crystal; space group; system; theory; remark; result
Zn5SeS4; I-4m2, tetragonal; V_Se, at the allowed chemical potentials that minimize its formation energy; r2SCAN with HSE06 band edges; -; "ΔEf(q = +2) with the Fermi energy at the VBM -0.91 eV; ΔEf(q = +1) with the Fermi energy at the VBM 0.91 eV; ΔEf(q = 0) with the Fermi energy at the VBM 2.00 eV; ΔEf(q = -1) with the Fermi energy at the VBM 4.44 eV; ΔEf(q = -2) with the Fermi energy at the VBM 6.99 eV"
dolomite (CaMg(CO3)2); -; F_O, at the allowed chemical potentials that minimize its formation energy; r2SCAN with HSE06 band edges; -; "ΔEf(q = +1) with the Fermi energy at the VBM -1.14 eV; ΔEf(q = 0) with the Fermi energy at the VBM 2.71 eV; ΔEf(q = -1) with the Fermi energy at the VBM 7.04 eV"
GaPoBr; P21/c, monoclinic; Si_Ga, at the allowed chemical potentials that minimize its formation energy; r2SCAN+rVV10 with HSE06 band edges; -; "ΔEf(q = +1) with the Fermi energy at the VBM -0.31 eV; ΔEf(q = 0) with the Fermi energy at the VBM 1.21 eV; ΔEf(q = -1) with the Fermi energy at the VBM 2.98 eV"
Si2Se3S; Cm, monoclinic; N_Se, Wyckoff 2a (0.37, 0, 0.09), at the chemical potential limit that most favors the defect; r2SCAN+rVV10 with HSE06 band edges; further charges may be stable; "ΔEf(q = 0) with the Fermi energy at the VBM 2.42 eV; ΔEf(q = -1) with the Fermi energy at the VBM 3.72 eV"
LiGaSi2O6 clinopyroxene; C2/c, monoclinic; F_O, 8f site at (0.13, 0.26, 0.67), most favorable growth conditions for the defect; r2SCAN with HSE06 band edges; The perfect crystal gains by a distortion that a defect or a carrier set off in another calculation, so it is probably unstable at 0 K, and these numbers are for the undistorted form; "ΔEf(q = +1) with the Fermi energy at the VBM -2.94 eV; ΔEf(q = 0) with the Fermi energy at the VBM 2.22 eV; ΔEf(q = -1) with the Fermi energy at the VBM 7.75 eV"
CsErZnSe3; Cmcm; Mg on Er's site, in the growth that favours it most; r2SCAN+rVV10 with HSE06 band edges; further charges may be stable; "ΔEf(q = +1) with the Fermi energy at the VBM 0.62 eV; ΔEf(q = 0) with the Fermi energy at the VBM 0.53 eV; ΔEf(q = -1) with the Fermi energy at the VBM 1.18 eV"
CdGa4Sb4Se; R3m, rhombohedral; Ga_Cd, at the allowed chemical potentials that minimize its formation energy; r2SCAN+rVV10 with HSE06 band edges; -; "ΔEf(q = +1) with the Fermi energy at the VBM 0.23 eV; ΔEf(q = 0) with the Fermi energy at the VBM 1.02 eV; ΔEf(q = -1) with the Fermi energy at the VBM 1.87 eV"
chalcopyrite MgSnAs2; I-42d; O on As's site, in the growth that favours it most; r2SCAN+rVV10 with HSE06 band edges; -; "ΔEf(q = +1) with the Fermi energy at the VBM 2.52 eV; ΔEf(q = 0) with the Fermi energy at the VBM 2.78 eV; ΔEf(q = -1) with the Fermi energy at the VBM 3.56 eV"